Simulation summary

When BaMg<sub>5</sub>Zn<sub>2</sub> (100) in Immm, no. 71 is calculated with DFT-r2SCAN, the work function is 3.27 eV.
When PbFI/phosphorene bilayer is calculated with r²SCAN+rVV10, the binding energy per unit area is 13.2 meV/Å², the interlayer distance is 3.64 Å and the interface dipole energy is -0.138 eV.
When the cubic BaMoO<sub>3</sub>(111)/rhombohedral In<sub>6</sub>WO<sub>12</sub>(0001) contact is calculated with r²SCAN+rVV10 with HSE06 band edges (remark: this method failed a lab check: a barrier's change between two metals on one substrate), the Φ<sub>Bn</sub> is 0.136 eV and the Φ<sub>Bp</sub> is 3.58 eV.
When tetragonal WO<sub>3</sub>(001) grown on rhombohedral Sb<sub>2</sub>Te<sub>3</sub>(0001) is calculated with r²SCAN+rVV10 with HSE06 band edges, the valence band offset (WO<sub>3</sub> relative to Sb<sub>2</sub>Te<sub>3</sub>) is -2.53 eV and the conduction band offset (WO<sub>3</sub> relative to Sb<sub>2</sub>Te<sub>3</sub>) is -1.08 eV.